First-principles data

Q: What does HSE06 give for a P substitutional on S (P_S) (site 2 of 2) in a sheet of Sn₃S₅Se (substitution level 1/20) (remark: doubtful: differences from other cells or methods may come from unequal k-meshes, smearings or other settings)?
A: The computed widest DOS gap near the Fermi level E_F is 1.304 eV and the computed energy gap between occupied and unoccupied states is 0.464 eV.

Q: What does HSE03 give for a neutral F vacancy defect (Va_F) (site 2 of 3) in a sheet of MgV₂O₂F₈ (26-atom simulation cell)?
A: The computed widest DOS gap near the Fermi level E_F is 3.188 eV, the computed energy gap between occupied and unoccupied states is 0.256 eV, the net magnetic moment of the simulation cell (spin only) is 1 μ_B and the largest on-site spin moment is 0.430 μ_B.